1. K2YbMgAs2 in P-4m2: r²SCAN+rVV10 zz component of the K electric-field-gradient tensor in its principal axis system 0.42 ×10²¹ V/m², potassium electric field gradient (EFG) asymmetry parameter 0.33, K quadrupolar coupling constant CQ (absolute value) 0.614 MHz, highest-frequency K NQR line 0.313 MHz, zz component of the Mg electric-field-gradient tensor in its principal axis system 0.97 ×10²¹ V/m², magnesium electric field gradient (EFG) asymmetry parameter 0.00
2. orthorhombic Sr3Hf2O7 in Ccce: r2SCAN zz component of the Hf electric-field-gradient tensor in its principal axis system 1.21 ×10²¹ V/m², hafnium electric field gradient (EFG) asymmetry parameter 0.04, Hf quadrupolar coupling constant CQ (absolute value) 98.3 MHz, highest-frequency Hf NQR line 21.1 MHz